Simulation summary

compound  symmetry  system  theory  result
AlSc3Ru2  P4/mmm  lattice parameters set to MgSc3Ru2 values  r2SCAN  near-Fermi-level density of states (DOS, window half-width ≈ 0.2 eV) 0.507 states/eV per atom; direction-averaged ω_p 5.130 eV; Drude plasma frequency for light polarized in the basal plane 5.234 eV; c-axis unscreened plasma energy 4.918 eV; direction-averaged ρλ 11.81 10⁻¹⁶ Ω m²; ρλ perpendicular to the c-axis 11.17 10⁻¹⁶ Ω m²
Nb5TaIr2  P-4m2  -  AM05  near-Fermi-level density of states (DOS, window half-width ≈ 0.2 eV) 0.636 states/eV per atom